Calculated properties

Crystal	System	Method	Remark	BE(Ir 4f7/2) relative to the Fermi edge with single-line experimental calibration [eV]	Binding energy offset of the iridium 4f7/2 photoemission peak from the substrate's own peak [eV]	Initial-state component of the Ir 4f7/2 binding energy shift with respect to the substrate line [eV]	Final-state term of ΔE$_B$(Ir 4f7/2) relative to the substrate peak [eV]
clean Ir(111)	surface Ir atom (bonded to 9 Ir, and to C of the adsorbate; 0.1 Å above the adsorbate-free surface's top heavy atom) beside intact adsorbed CF3, adsorbate coverage of 0.98 per nm²	r2SCAN ΔSCF on r2SCAN+rVV10 geometries	its lab check passed, but had no case like this	60.59	-0.22	-0.44	0.22